Simulation summary

1. LiInW2O8 (space group C2/c), neutral W vacancy, 48-atom cell: HSE06 mean outward NN displacement Δr around the defect -0.355 Å, maximum host-atom displacement 1.963 Å